First-principles data

Q: What does r2SCAN+rVV10 give for a polar o-phase (Pca21) Hf0.5Zr0.5O2 (100) film with 6 layers of metal ions and vacuum on both sides (polar axis c, Hf and Zr in alternate planes, 1×2 cell, bare, doped with 2 N for O and 1 O vacancy per 51 Å² cell, dopants in the outermost cation layer at the face with the lower vacuum level before doping) (remark: not checked against measurements; the doped film is only metastable; the k-mesh can miss a band edge)?
A: The ionisation energy (face with the higher vacuum level before doping) is 7.40 eV, the ionisation energy (face with the lower vacuum level before doping) is 7.33 eV, the electron affinity (face with the higher vacuum level before doping) is 3.43 eV, the electron affinity (face with the lower vacuum level before doping) is 3.36 eV and the calculated band gap (counting any surface states) is 3.96 eV.

Q: What does one-shot HSE06 on r2SCAN+rVV10 orbitals and geometries give for a freestanding ZrO2 membrane with (210) faces and 5 cation layers, derived from the antipolar orthorhombic Pbca polymorph (indices based on a 10.1 × 5.3 × 5.1 Å unit cell, bare surfaces) (remark: not checked against measurements; the k-mesh can miss a band edge)?
A: The ionisation energy (face with the higher vacuum level) is 6.31 eV, the ionisation energy (face with the lower vacuum level) is 6.20 eV, the electron affinity (face with the higher vacuum level) is 1.52 eV, the electron affinity (face with the lower vacuum level) is 1.41 eV and the calculated band gap (counting any surface states) is 4.79 eV.

Q: What does one-shot HSE06 on r2SCAN+rVV10 orbitals and geometries give for an unsupported (001) nanosheet comprising 6 cationic layers of t-HfO2 (P42/nmc) (reference cell for hkl: 3.6 × 3.6 × 5.2 Å, O → NH substitutions per face: 1 per 25 Å²) (remark: this method missed its lab check; it may have no barrier to the lower form; sensitive to the arrangement of H; only metastable; the k-mesh can miss a band edge)?
A: The ionisation energy (from the bulk band edge, mean of both faces) is 8.00 eV.